First-principles data

Sr2MgCu3As4 (C222), point defect Au_Cu (5-fold site), 1 of 9 replaced; PBEsol+D3(BJ) (remark: doubtful: it includes the strain energy of another functional's geometry); substitution energy E_sub 0.32 eV
BaMg2AgZn (I4mm), Cd substituting for Ag, 1 in 9; vdW-DF2 (remark: doubtful: it includes the strain energy of another functional's geometry); substitution energy E_sub 0.13 eV
(11-20) CoAg2Cu surface (R3m), thickness t = 8.1 Å; r²SCAN+rVV10; total magnetic moment per atom 0.49 μ_B/atom
(100) YPt2GaSi surface (P4/nmm), thickness t = 6.2 Å; PET-OMAD-S (machine-learned potential); E_surf 1.37 J m⁻²
Ca2Al2O5 (Ima2), Rh substituting for Al (4-fold site), 1 in 8; AM05; total magnetization of the cell 2 μB; largest single-site spin moment (m_max) 1.208 μB
Mg3Y2Au2 (Cmmm); HSE06 hybrid DFT; V/N 24.2 A^3/atom
Rh2Al3In3 (Pmc21); GGA-PBEsol; density ρ 7.264 g cm⁻³; mean NN distance 2.591 Å; cell length a 7.916 Å; unit cell dimension b 5.140 Å; unit-cell edge length c 7.092 Å; avg. distance from In to its 12 NNs 3.017 Å
RbLiSnF6 (P312); r²SCAN+SOC; effective mass of electrons 0.75 m_e
Y3AuAl3Si2 (P-62m); GGA-PBEsol; ΔH_f -0.76 eV/atom
ordered Zr0.5Ti0.5N (I4_1/amd); PBEsol+DMFT; theoretical energy gap 0.00 eV
(100) BaPd2Al surface (Pmmn), thickness t = 6.5 Å; r2SCAN meta-GGA; work function Φ 3.13 eV
NbTi2SiC4 (P3m1); r2SCAN meta-GGA; ΔH_f -0.22 eV/atom
ScFe4P2 (P4_2/mnm), point defect Pt_Fe, 1 of 16 replaced; HSE06 hybrid DFT; density of electronic states g(E) within roughly 0.4 eV on either side of the Fermi level 0.273 states/eV per atom; spin polarization near the Fermi level -42.87 %; total magnetization of the cell 41.15 μB; largest single-site spin moment (m_max) 3.052 μB
ordered In0.5Al0.5N (Pmn2_1), neutral point defect In_Al (site 2 of 2), 32-atom cell, μ_i = μ_i(pure element); HSE06 hybrid DFT; energy of formation 3.12 eV
(010) ordered Mg0.2Cd0.8Se surface (Cm), thickness t = 4.3 Å; vdW-DF-cx; electron affinity 3.56 eV
Mg6ZnGa (C2/m); GGA-PBEsol; density of electronic states g(E) within roughly 0.4 eV on either side of the Fermi level 0.395 states/eV per atom
ordered In0.5Ga0.5P (Cm); PBEsol+D3(BJ) (remark: doubtful: it includes the strain energy of another functional's geometry); ΔH_f -0.23 eV/atom
FrVN2 (Fd-3m), Ta substituting for V, 1 in 8; r²SCAN+SOC; substitution energy E_sub -0.65 eV
HfPd8Al2 (Immm), neutral point defect V_Pd (next to 2 Al, 2 Hf and 8 Pd), 33-atom cell, μ_i = μ_i(pure element); HSE06 hybrid DFT (remark: doubtful: it includes the strain energy of another functional's geometry); energy of formation 1.59 eV
ordered AlP0.25As0.75 (R3m), neutral point defect V_Al (site 1 of 4), 32-atom cell, μ_i = μ_i(pure element); rSCAN (remark: doubtful: it includes the strain energy of another functional's geometry); energy of formation 5.09 eV
(110) Pd5Ag3 surface (Fmmm), thickness t = 11.4 Å; r2SCAN meta-GGA; mean NN distance 2.755 Å; separation of the film's two opposite outermost atomic planes 9.327 Å; separation of the closest pair of atoms 2.718 Å
Ti8C3N2 (C2/m), point defect Nb_Ti (next to 3 C and 1 N), 1 of 16 replaced; r2SCAN meta-GGA; substitution energy E_sub 0.47 eV
TaRuB (Pmma), neutral Ta vacancy (11-fold site), 36-atom cell, from the pure elements; MACE-MPA-0 (machine-learned potential); energy of formation 3.83 eV
Sr2SnO4 (Cmce), point defect Ti_Sr, 1 of 8 replaced; r2SCAN meta-GGA (remark: doubtful: two programs disagree under PBEsol); substitution energy E_sub 1.54 eV